r²SCAN run on AcTaO4 (I4_1/a, No. 88) finished: cell volume per atom = 15.3 A^3/atom
HSE06 run on Ag2Se (Pbcm) finished: calculated E_gap = 1.89 eV; vs expt.: Ag2Se (P212121): band gap = 0.08 eV (293 K)
r2SCAN, from the optical spectrum run on ZrFe2Si2 (I4/mmm, No. 139) finished: intraband plasma frequency = 2.88 eV
r²SCAN run on RbB2F7 (P1, No. 1) finished: cell volume per atom = 14.9 A^3/atom